DFT (PBE) gives a (11-20) slab of As3GaIn2 [P3m1] (4.3 Å slab) a surface energy of 0.36 J/m2.

HSE06 hybrid DFT predicts that a (11-20) slab of Si3Sn [P3m1] (8.0 Å film with H-terminated surfaces) has a calculated smallest direct gap of 2.556 eV.

DFT (PBE) gives a (100) slab of Cu2Ge2La [I4/mmm] (8.5 Å slab) a mean distance to the nearest neighbour of 2.589 Å, a distance between the film's outermost nuclei of 6.692 Å and a shortest distance between two atoms of 2.423 Å.

DFT (PBEsol) predicts that the (100) surface of orthorhombic NiGe [Pnma] (5.3 Å film) has a mean distance to the nearest neighbour of 2.328 Å, a distance between the film's outermost nuclei of 4.746 Å and a shortest distance between two atoms of 2.293 Å.

DFT-LDA gives CoNi2PtSi4 [Pm] (remark: doubtful: it includes the strain energy of another functional's geometry) a formation energy of -0.65 eV/atom.

DFT (PBEsol) gives the (10-10) surface of Fe2Si [P-3m1] (13.5 Å film) a work function of 4.70 eV.

DFT (PBE) predicts that a (010) slab of CHf2N [Pmmn] (4.6 Å slab) has a density of states within about 0.2 eV of the Fermi level of 0.360 states/eV per atom.

WC predicts that AgCo2Cu [Pmm2] has a density of states within about 0.4 eV of the Fermi level of 1.036 states/eV per atom, a spin polarisation near the Fermi level of -67.91 % and a largest spin moment on one atom of 1.658 μB.